DFT results

| crystal | symmetry | case | functional | remark | no-phonon line energy for hole trapping by the defect in charge state 0 [eV] | lattice relaxation energy for hole capture by the 0 charge state [eV] | mean energy of the phonons coupled to hole capture by a centre of charge 0 [meV] | lower bound on the HR factor for hole capture at charge 0 | classical barrier for nonradiative hole capture in charge state 0 [eV] |
|---|---|---|---|---|---|---|---|---|---|
| Bi<sub>3</sub>InSe<sub>6</sub> | R3m, #160 | V<sub>Se</sub> defect, site 3a at 0 0 0.41 | r2SCAN+rVV10 with HSE06 band edges | further charges may be stable | 0.52 | 0.32 | 11 | 30.1 | 0.03 |